SCC-DFTB (tight binding) gives hcp silver [P6_3/mmc, #194] (+1.5% shear strain between [11-20] and [0001]) a softest optical mode frequency at q = 0 (negative if unstable) of 39.36 1/cm. PBEsol gives rhombohedral In5N2As3 [R3m, #160] (at 3 GPa) (remark: without LO-TO splitting) a top zone-centre optical mode of 521 1/cm. HSE06 predicts that tetragonal ZnAgCuSiTe4 [I-4, #82] has a calculated band gap E_g of 1.00 eV. PET-OMat-S (machine-learned potential) gives MgZrRuCu [P4mm] a second-order elastic constant C44 of 45.21 GPa, a Poisson's ratio from the Hill-averaged bulk and shear moduli of 0.305, a longitudinal sound velocity v_l (polycrystalline) of 4.869 km s⁻¹, a transverse acoustic velocity v_T in polycrystalline form of 2.579 km s⁻¹ and a Θ_D (elastic) of 335.2 K. SevenNet-0 (machine-learned potential) gives YCd2PO6 [R-3] a softest optical mode frequency at q = 0 (negative if unstable) of 67.04 1/cm. HSE06 gives rhombohedral Ga2CaAs2 [R-3m, #166] a calculated minimum direct band gap of 0.444 eV. HSE06 predicts that monoclinic Zn2PbSnSeTe3 [Pm, #6] (on the lattice of SnPbCd2SeTe3) has a calculated band gap E_g of 0.88 eV. r2SCAN+SOC gives tetragonal NbTi2Si2 [P4/mbm, #127] (-3% uniaxial strain along [110]) a volume per atom of 15.2 Å^3/atom. LDA predicts that Sr3S2Se [P-3m1] has an orientationally averaged effective hole mass (harmonic average) of 0.485 m0, a shear modulus (VRH average) of 35.05 GPa, a Young's modulus (Voigt–Reuss–Hill average) of 86.86 GPa, a second-order elastic constant C11 of 99.48 GPa and a second-order elastic constant C12 of 28.37 GPa. HSE03 predicts that hexagonal Ga2Au2HfLa [P-6m2, #187] has a D(E) averaged from about 0.2 eV below to about 0.2 eV above E_F of 0.616 states/eV per atom. PET-MAD-S 1.6 (machine-learned potential) predicts that orthorhombic La2SeSF2 [Imm2, #44] has a volume per atom of 20.6 Å^3/atom. r2SCAN gives NiAg3In2 [P-3m1] a softest optical mode frequency at q = 0 (negative if unstable) of 46.08 1/cm.